Calculated properties

With PBEsol on HSE06 geometries, we obtain for an interstitial Zr atom in diamond cubic silicon (Fd-3m, cubic) (charge +2, spin 1, about C3v symmetry, nucleus: Si with 4 Si at 2.32 to 2.46 Å and 1 Zr at 2.57 Å, 2.57 Å from the atom with the most spin) (remark: the isotropic part lacks core polarization) an isotropic ²⁹Si hyperfine coupling a of 1.92 MHz and an axial ²⁹Si hyperfine coupling b (A∥ = a + 2b) of 0.99 MHz.
With PBEsol on HSE06 geometries, we obtain for the C vacancy paired with a substitutional N impurity at the C site in 4H-silicon carbide (P6<sub>3</sub>mc, hexagonal) (4H polytype, charge 0, spin 1/2, on the hexagonal site of C and the quasi-cubic site of C, about Cs symmetry, nucleus: Si with 4 C at 1.88 to 1.91 Å, 3.11 Å from the atom with the most spin, mean of 2 alike) (remark: the isotropic part lacks core polarization) an isotropic ²⁹Si hyperfine coupling a of -10.9 MHz and an axial ²⁹Si hyperfine coupling b (A∥ = a + 2b) of -0.93 MHz.